Computed values

When a freestanding HfO<sub>2</sub> membrane with (100) faces and 6 cation layers, derived from the monoclinic P21/c polymorph (with 1 HCl taken up on each face per 27 Å² cell) is calculated with one-shot HSE06 on r²SCAN+rVV10 orbitals and geometries (remark: not checked against measurements; sensitive to the arrangement of H), the ionisation energy minus that of the adsorbate-free film (taken from the bulk valence band edge, mean of both sides) is 0.78 eV. When the reaction PhEt* + O* → cyclo[C(CH2CH2)CHCHCHCHCH]* + OH* on Ru(10-15) (PhEt: ethylbenzene) is calculated with r²SCAN+rVV10//rev-vdW-DF2 (remark: not checked against measurements), the ΔE<sub>rxn</sub> (species adsorbed separately) is 0.04 eV.